formula, system, theory, remark, result
reaction Ir(MeCp)(chd)* → Ir(chd)* + (MeCp)* on Ir(211) precovered with 5.5 H per nm², "1.82 nm² cell, chd: 1,3-cyclohexadiene", r²SCAN+rVV10//rev-vdW-DF2, the same calculation in rev-vdW-DF2 missed its lab check on clean surfaces' barriers, saddle-point energy with respect to the gaseous reactant -4.08 eV
dissociation of adsorbed HCHO into adsorbed CH2 and O on N(CH3)2-precovered Mo(110) (4.5 N(CH3)2 per nm²), cell cross-section 1.12 nm^2, RPBE//rev-vdW-DF2, "the layer rearranges into a higher form than its reference, and a lower one may exist; any barrier to entering the layer is left out", saddle-point energy with respect to the gaseous reactant 0.06 eV
reaction HCl* → Cl* + H* on Si-terminated CoSi2(111) precovered with 9.9 Cl per nm², cell cross-section 1.12 nm^2, r²SCAN+rVV10//rev-vdW-DF2, the same calculation in rev-vdW-DF2 missed its lab check on clean surfaces' barriers; the layer has a lower arrangement that the search missed; the surface itself rearranges; counts from the reactant's rearranged layer; may include a further rebuilding of the surface, saddle-point energy with respect to the gaseous reactant 0.92 eV; difference in gas-referenced transition-state energy between the covered and clean surfaces (covered − clean) 0.93 eV
the reaction SiH2I2* → SiH2I* + I* on Si-terminated Mo3Si(110) precovered with 3.0 CO per nm², 1.35 nm² cell, rev-vdW-DF2, this method missed its lab check on clean surfaces' barriers, saddle-point energy with respect to the gaseous reactant -1.65 eV; difference in gas-referenced transition-state energy between the covered and clean surfaces (covered − clean) 0.07 eV
the reaction Al(dmap)(CH3)2* → Al(CH3)2* + dmap* on Al/Ni-terminated NiAl(110) precovered with 2.4 dmap per nm², "1.64 nm² cell, dmap: 1-dimethylamino-2-propoxide", RPBE//rev-vdW-DF2, "the layer has a lower arrangement that the search missed; the layer rearranges into a higher form than its reference, and a lower one may exist", saddle-point energy with respect to the gaseous reactant 3.21 eV
reaction Cu(hfac)(vtms)* → Cu(CF3C(O)CC(CF3)O)(vtms)* + H* on Al-terminated θ-CuAl2(001) precovered with 21.9 Cu per nm², "1.83 nm² cell, hfac: hexafluoroacetylacetonate, vtms: vinyltrimethylsilane, SiC5H12", optB88-vdW//rev-vdW-DF2, "the same calculation in rev-vdW-DF2 missed its lab check on clean surfaces' barriers; the surface itself rearranges; counts from the reactant's rearranged layer; the top may be too high, as its layer is in a higher form than the reactant's; the layer is metastable", saddle-point energy with respect to the gaseous reactant -0.47 eV
reaction Ru(EtCp)(dmpd)* → Ru(CH3C(CH2)CHC(CH2)CH2)(EtCp)* + H* on Ru(10-15) precovered with 11.8 H per nm², "1.69 nm² cell, dmpd: 2,4-dimethylpentadienyl", RPBE//rev-vdW-DF2, -, saddle-point energy with respect to the gaseous reactant 1.06 eV
the reaction Al(C2H5)2(EtCp)* → Al(C2H5)(EtCp)* + C2H5* on Al/Ru-terminated RuAl(110), -, RPBE//rev-vdW-DF2, the top lies below the separated reactants or products, saddle-point energy with respect to the gaseous reactant -0.78 eV